Computed values

GFN1-xTB (tight binding) gives WSSe (space group P3m1) (ε_[11-20] = -1.5%, uniaxial) an energy relative to the unstrained cell of 2.511 meV/atom and a uniaxial stress, positive in tension of -3.049 GPa.
DFT (r2SCAN) gives SnSiGe2 (space group Cm) (under biaxial strain of -1% in the (001) plane) an energy relative to the unstrained cell of 2.295 meV/atom and a mean in-plane stress, positive in tension of -1.416 GPa.
PET-OMat-S (machine-learned potential) gives Al8C3Si3 (space group Cm) (under biaxial strain of -1% in the (001) plane) an energy relative to the unstrained cell of 1.831 meV/atom and a mean in-plane stress, positive in tension of -1.869 GPa.
DFT (LDA) predicts that FeSi-type RuSi (under biaxial strain of +0.75% in the (001) plane) has an energy relative to the unstrained cell of 1.473 meV/atom and a mean in-plane stress, positive in tension of 2.432 GPa.
PET-OMat-S (machine-learned potential) predicts that an atomically thin sheet of Mo2S3Se (under an in-plane biaxial strain of -1.2%) has an energy relative to the unstrained cell of 3.923 meV/atom and a mean in-plane stress, positive in tension of -1.784 N/m.
DFT (PBEsol) gives cubic perovskite CsSnI3 (ε_[001] = +1%, uniaxial) an energy relative to the unstrained cell of 0.573 meV/atom and a uniaxial stress, positive in tension of 0.418 GPa.
EAM (force field) predicts that L12 FeNi3 (space group Pm-3m) (under biaxial strain of +1% in the (001) plane) has an energy relative to the unstrained cell of 2.144 meV/atom and a mean in-plane stress, positive in tension of 3.117 GPa.
rev-vdW-DF2 predicts that Ge2SeTe (space group Pmn21) (applied [001]–[010] shear of +1.12%) (remark: doubtful: the cells may differ in a second way, such as a distortion that only some of them made, so their differences needn't come from the stated change) has an energy relative to the unstrained cell of 0.277 meV/atom and a shear stress of -0.003 GPa.
PET-OMat-S (machine-learned potential) predicts that Mn2FeTe3 (space group R32) (under biaxial strain of -0.75% in the (0001) plane) has an energy relative to the unstrained cell of 0.537 meV/atom and a mean in-plane stress, positive in tension of -0.502 GPa.
PET-MAD-S 1.6 (machine-learned potential) predicts that α-quartz SiO2 (space group P3221) (-1.2% biaxial strain in the (10-10) plane) has an energy relative to the unstrained cell of 1.076 meV/atom and a mean in-plane stress, positive in tension of -1.158 GPa.
MACE-MPA-0+D3(BJ) (machine-learned potential) gives rutile (TiO2) (under biaxial strain of -1.5% in the (001) plane) an energy relative to the unstrained cell of 5.191 meV/atom and a mean in-plane stress, positive in tension of -5.374 GPa.
PET-OMat-S (machine-learned potential) gives TaNb2CO2 (space group Cm) (ε_[010] = +0.5%, uniaxial) an energy relative to the unstrained cell of 0.289 meV/atom and a uniaxial stress, positive in tension of 1.606 GPa.
MACE-MPA-0 (machine-learned potential) predicts that fluorite CaF2 (ε_[001] = +0.5%, uniaxial) has an energy relative to the unstrained cell of 0.135 meV/atom and a uniaxial stress, positive in tension of 0.615 GPa.
DFT (PBE) gives a sheet of GeSb2Te4 (+3% biaxial strain in its plane) an energy relative to the unstrained cell of 12.11 meV/atom and a mean in-plane stress, positive in tension of 2.855 N/m.
PBE+U predicts that Zr3TiO8 (space group C222) (-2.25% (100) biaxial strain, out-of-plane dimension fixed) (remark: doubtful: it includes the strain energy of another functional's geometry) has an energy relative to the unstrained cell of 41.33 meV/atom.
AM05 gives TiCoNiSi6 (space group P3m1) (ε_[1-100] = +1%, uniaxial) an energy relative to the unstrained cell of 0.519 meV/atom and a uniaxial stress, positive in tension of 1.359 GPa.
PET-OMat-S (machine-learned potential) predicts that FeCoPtNi (space group Pmmm) (+2.4% (010) biaxial strain, out-of-plane dimension fixed) has an energy relative to the unstrained cell of 17.66 meV/atom and a mean in-plane stress, positive in tension of 9.040 GPa.
DFT (PBEsol) gives Al5As4Sb (space group I-4m2) (+1% (001) biaxial strain, out-of-plane dimension fixed) an energy relative to the unstrained cell of 2.169 meV/atom and a mean in-plane stress, positive in tension of 1.464 GPa.
SevenNet-0+D3(BJ) (machine-learned potential) gives tetragonal BaTiO3 (space group P4mm) (-1.2% uniaxial strain along [001]) an energy relative to the unstrained cell of 0.480 meV/atom and a uniaxial stress, positive in tension of -0.998 GPa.
SevenNet-l3i5 (machine-learned potential) predicts that Cr2CN (space group P-6m2) (-3% uniaxial strain along [0001]) has an energy relative to the unstrained cell of 12.57 meV/atom and a uniaxial stress, positive in tension of -13.96 GPa.
PET-OMat-S (machine-learned potential) predicts that w-BN (space group P63mc) (under biaxial strain of -1% in the (11-20) plane) has an energy relative to the unstrained cell of 3.752 meV/atom and a mean in-plane stress, positive in tension of -10.34 GPa.
PET-OMat-S (machine-learned potential) gives Ta3NbO10 (space group Pm) (+0.5% uniaxial strain along [001]) an energy relative to the unstrained cell of 0.238 meV/atom and a uniaxial stress, positive in tension of 1.092 GPa.
revPBE predicts that an atomically thin sheet of TiSSe (uniaxial strain of +2.4% in the sheet plane, transverse to the shortest primitive vector, no Poisson relaxation) has an energy relative to the unstrained cell of 4.268 meV/atom and a uniaxial stress, positive in tension of 1.578 N/m.
SevenNet-l3i5 (machine-learned potential) gives a sheet of MnNiP2S6 (-1% uniaxial strain along a shortest lattice vector) an energy relative to the unstrained cell of 0.455 meV/atom and a uniaxial stress, positive in tension of -0.484 N/m.
GFN1-xTB (tight binding) predicts that Ti3VC2N2 (space group R-3m) (+0.8% uniaxial strain along [0001]) has an energy relative to the unstrained cell of 0.697 meV/atom and a uniaxial stress, positive in tension of 2.432 GPa.
PET-OMat-S (machine-learned potential) gives GaBP2 (space group P3m1) (+1% (0001) biaxial strain, out-of-plane dimension fixed) an energy relative to the unstrained cell of 2.375 meV/atom and a mean in-plane stress, positive in tension of 2.283 GPa.
PET-OMAD-S+D3(BJ) (machine-learned potential) predicts that MgSiO3 (space group Pbcn) (+2.4% (001) biaxial strain, out-of-plane dimension fixed) has an energy relative to the unstrained cell of 10.07 meV/atom and a mean in-plane stress, positive in tension of 5.912 GPa.
DFT (PBE) predicts that Ru4Ge3C (space group R3) (ε_[0001] = +1.5%, uniaxial) has an energy relative to the unstrained cell of 2.621 meV/atom and a uniaxial stress, positive in tension of 4.051 GPa.
SevenNet-0 (machine-learned potential) predicts that MoFeB (space group Fmmm) (+2% biaxial strain in the (001) plane) has an energy relative to the unstrained cell of 7.599 meV/atom and a mean in-plane stress, positive in tension of 5.382 GPa.
DFT (LDA) gives hexagonal FeNiGe (+2.4% (11-20) biaxial strain, out-of-plane dimension fixed) (remark: doubtful) an energy relative to the unstrained cell of 16.12 meV/atom and a mean in-plane stress, positive in tension of 8.920 GPa.
rev-vdW-DF2 gives CdHg2ZnTe4 (space group Pmm2) (ε_[001] = -2.4%, uniaxial) an energy relative to the unstrained cell of 1.415 meV/atom and a uniaxial stress, positive in tension of -0.471 GPa.
PET-OMAD-S (machine-learned potential) gives Sb3As (space group R-3m) (under biaxial strain of +1.5% in the (0001) plane) an energy relative to the unstrained cell of 3.339 meV/atom and a mean in-plane stress, positive in tension of 1.249 GPa.